{"formula": "otherwise adsorbate-free Si(001)-(2×1)", "case": "reaction Al(CH3)2* → AlCH3* + CH3* (decomposition of an adsorbed fragment; the group's CH3 moves to a surface Si atom that is three or more bonds from its site, and its Al atom bonds to a surface Si atom that is two bonds from its site) at the two atoms of one dimer (Si-Al(CH3)2 and Si-CH3), 2.36 nm² cell", "xc": "r2SCAN+rVV10", "remark": "the surface rearranged as it relaxed", "zero-point contribution to the forward activation energy, from the start of the path [eV]": -0.01}
{"formula": "α-cristobalite SiO2(101) with 4.9 single silanols per nm²", "case": "reaction O-SiH2(NEt2)* + NH2 → O-SiH(NEt2)* + NH3 (hydrogen abstraction by a radical; following O-H* + SiH2(NEt2)2 → O-SiH2(NEt2)* + HNEt2; the grafted Si is bonded to one O of the surface), 1.63 nm² cell", "xc": "r2SCAN+rVV10", "ΔZPE (adsorbed reactants → transition state) [eV]": -0.03, "ZPE contribution to the barrier height measured from the separated reactants [eV]": 0.06, "ΔE_ZPE of reaction, separated products minus separated reactants [eV]": 0.15}